r2SCAN+rVV10 predicts that free-standing TiO2(110) (α-PbO2-type parent phase, Pbcn, No. 60, thickness of 4 cation layers) (pristine surface, indexed using lattice parameters 4.5, 5.5 and 4.9 Å) (remark: not checked against measurements) has a surface stress component parallel to the 4.88 Å lattice vector (positive = tensile) of -4.91 N/m, a surface stress σ_s perpendicular to the 4.88 Å cell vector (negative if compressive) of -2.25 N/m and a surface shear stress magnitude along the 4.88 Å cell vector of 0.00 N/m.